First-principles data

crystal  method  remark  energy change of the surface reaction, each species adsorbed on its own [eV]
the reaction CHCHCHCHCHCO* → CHCHCHCHCH* + CO* on Rh(100)  rev-vdW-DF2  not checked against measurements  -0.43